Crystal & Symmetry & System & Method & Remark & Formation enthalpy [eV] \\
\hline
Sb4Te5Se & P1 & neutral Se-on-Sb antisite (site 2 of 4), 30-atom cell, from the pure elements & MACE-MPA-0+D3(BJ) (machine-learned potential) & - & 0.79 \\
CaBe2Ge2 & P4/nmm & neutral Be vacancy (4-fold site), 30-atom cell, from the pure elements & MACE-MPA-0 (machine-learned potential) & - & 0.67 \\
Ni$_2$Pt$_2$GeSi$_3$ & Pm, monoclinic & neutral Si vacancy (V$_{Si}$) (next to 4 Ni and 1 Pt), pure-element reservoirs, 32-atom supercell & DFT-PBEsol & - & 1.60 \\
Al$_{18}$Ta$_4$WTi & Cmmm, orthorhombic & neutral Ta vacancy (V$_{Ta}$) (site 2 of 2), pure-element reservoirs, 48-atom supercell & DFT-PBEsol & - & 1.67 \\
Ni$_3$PtTi$_4$Si$_4$ & Pm, monoclinic & neutral Ni vacancy (V$_{Ni}$) (site 1 of 3), pure-element reservoirs, 24-atom supercell & DFT-PBEsol & - & 2.51 \\
TaWN2 & Pmm2 & neutral W-on-Ta antisite, 32-atom cell, from the pure elements & r2SCAN+SOC & doubtful: it includes the strain energy of another functional's geometry & 2.44 \\
HfTiCN & R3m, rhombohedral & neutral C on the N site (C$_{N}$), pure-element reservoirs, 28-atom supercell & DFT-PBE & - & 1.65 \\
RuZrSr$_2$O$_6$ & I4/m, tetragonal & neutral Sr vacancy (V$_{Sr}$), pure-element reservoirs, 30-atom supercell & SevenNet-0 (machine-learned potential) & - & 5.18 \\
YSi2TaO8 & I-4m2 & neutral O vacancy (site 2 of 2), 36-atom cell, from the pure elements & MACE-MPA-0+D3(BJ) (machine-learned potential) & - & 5.13 \\
HfSiC$_2$ & P3m1, trigonal & neutral C on the Si site (C$_{Si}$) (site 2 of 3), pure-element reservoirs, 36-atom supercell & SevenNet-l3i5 (machine-learned potential) & - & 4.83 \\
ZrN & P6$_3$/mmc, hexagonal & neutral N vacancy (V$_{N}$), Zr-rich limit, 36-atom supercell & DFT (LDA) & doubtful: it includes the strain energy of another functional's geometry & -0.20 \\
Pb$_3$STe$_2$ & I4/mmm, tetragonal & neutral interstitial O atom (O$_{i}$), pure-element reservoirs, 30-atom supercell & DFT-r2SCAN & doubtful: it includes the strain energy of another functional's geometry & 1.05 \\
Nb$_2$ScLaO$_8$ & I$\bar{4}$, tetragonal & neutral Nb vacancy (V$_{Nb}$) (site 1 of 2), pure-element reservoirs, 24-atom supercell & MACE-MPA-0+D3(BJ) (machine-learned potential) & - & 12.00 \\
In5AlAs6 & P3m1 & neutral Al interstitial, 36-atom cell, from the pure elements & MACE-MPA-0 (machine-learned potential) & - & 2.00 \\
Ti$_3$NbSi$_4$ & Pmmm, orthorhombic & neutral Si on the Ti site (Si$_{Ti}$) (site 1 of 3), pure-element reservoirs, 32-atom supercell & DFT-PBE & doubtful: it includes the strain energy of another functional's geometry & 1.38 \\
Al$_5$BN$_6$ & R3, rhombohedral & neutral native B interstitial (B$_{i}$), pure-element reservoirs, 48-atom supercell & DFT-r2SCAN & doubtful: it includes the strain energy of another functional's geometry & 4.70 \\